## gallium zinc oxide (amorphous, 1 Ga per 1 Zn), Zn atom (bonded to 4 O at 1.94 to 2.14 Å) (the lower in coupling of 2 such), no defects, quench #4
HSE06 on r2SCAN geometries results
remark: such values missed their lab check; a learned potential made the glass
⁶⁷Zn NMR quadrupolar coupling parameter C_Q: 18.4 MHz

## indium zinc oxide (amorphous, 1 In per 3 Zn), Zn atom (bonded to 4 O at 1.94 to 2.10 Å) (the higher in coupling of 2 such), no defects, quench #5
HSE06 on r2SCAN geometries results
remark: such values missed their lab check; a learned potential made the glass
⁶⁷Zn NMR quadrupolar coupling parameter C_Q: -20.4 MHz

## gallium zinc oxide (amorphous, 1 Ga per 5 Zn), Zn atom (bonded to 4 O; 3.70 Å from the defect) at interstitial H (charge -1; as H on metal; nearest metals Zn at 1.6 Å, Zn at 1.7 Å, Ga at 3.3 Å, Zn at 3.4 Å and Zn at 3.5 Å)
HSE06 on r2SCAN geometries results
remark: such values missed their lab check; a learned potential made the glass; usually not the lowest form at this charge; includes a lasting rearrangement of the glass
⁶⁷Zn NMR quadrupolar coupling parameter C_Q: -11.6 MHz

## gallium zinc oxide (amorphous, 1 Ga per 2 Zn), Zn atom (bonded to 4 O; to 5 O without the defect; 3.87 Å from the defect) at interstitial H (charge -1; as a hydroxyl; nearest metals Zn at 2.3 Å, Zn at 2.4 Å, Zn at 2.6 Å, Zn at 2.7 Å and Ga at 3.0 Å)
r2SCAN meta-GGA results
remark: such values missed their lab check; a learned potential made the glass; metals trap two of the electrons, and in HSE06 such forms are almost never as stable as charge +1; includes a lasting rearrangement of the glass
⁶⁷Zn NMR quadrupolar coupling parameter C_Q: 32.5 MHz
electric field gradient asymmetry parameter: 0.84

## indium zinc oxide (amorphous, 1 In per 5 Zn), Zn atom (bonded to 4 O; to 3 O without the defect; 3.71 Å from the defect) at interstitial H (charge -1; as H on metal; nearest metals Zn at 1.7 Å, Zn at 1.7 Å, Zn at 1.7 Å, Zn at 3.3 Å and Zn at 3.4 Å)
r2SCAN meta-GGA results
remark: such values missed their lab check; a learned potential made the glass; usually not the lowest form at this charge
⁶⁷Zn NMR quadrupolar coupling parameter C_Q: 26.2 MHz
electric field gradient asymmetry parameter: 0.21

## In-Ga-Zn oxide (amorphous, 2:1:3 metal atomic ratio), Zn atom (bonded to 4 O at 1.87 to 2.01 Å), no defects, quench #7
HSE06 on r2SCAN geometries results
remark: such values missed their lab check; a learned potential made the glass; the sign means little, as η is near 1
⁶⁷Zn NMR quadrupolar coupling parameter C_Q: 15.4 MHz

## amorphous In-Zn oxide (In:Zn = 1:2), Zn atom (bonded to 4 O; 3.91 Å from the defect) at an O vacancy (charge 0; the missing O was bonded to 4 Zn; nearest metals Zn at 1.4 Å, Zn at 1.6 Å, Zn at 1.7 Å, Zn at 2.3 Å and Zn at 3.1 Å)
HSE06 on r2SCAN geometries results
remark: such values missed their lab check; a learned potential made the glass
⁶⁷Zn NMR quadrupolar coupling parameter C_Q: 16.8 MHz